First-principles data

TiRu4Si3 [Pmmm] was studied in DFT (LDA), where its volume per atom equals 12.5 Å³ per atom.
ordered Ta0.5Nb2.5Se12I [Cccm] was studied in PET-OMat-S (machine-learned potential), where its volume per atom equals 29.4 Å³ per atom.
Within DFT-PBEsol, In3Ga2PAs4 [Cm] is found to have a volume per atom of 25.3 Å³ per atom.
Within DFT (LDA), calcium hydride fluoride [F-43m] is found to have a volume per atom of 12.5 Å³ per atom.
Within r2SCAN+rVV10, TaMoRh8 [Cmmm] is found to have a volume per atom of 14.2 Å³ per atom.
Pb3CdSSe3 [Cm] was studied in DFT-HSE06, where its volume per atom equals 27.1 Å³ per atom.
Within PET-OMat-S (machine-learned potential), Sc5PBiAs3 [Imm2] is found to have a volume per atom of 21.6 Å³ per atom.
Zr4TiIn5 [P4/mmm] was studied in DFT-PBEsol, where its volume per atom equals 20.7 Å³ per atom.
Within SevenNet-l3i5 (machine-learned potential), Cu2Ir2S3O3 [Cm] is found to have a volume per atom of 15.3 Å³ per atom.
Within DFT-r2SCAN, La2BaSe3 [P-3m1] is found to have a volume per atom of 30.7 Å³ per atom.
NiMoTi2 [P4/mmm] was studied in DFT-r2SCAN, where its volume per atom equals 14.6 Å³ per atom.
IrNiMoHg [I4/mmm] was studied in DFT-r2SCAN, where its volume per atom equals 15.1 Å³ per atom.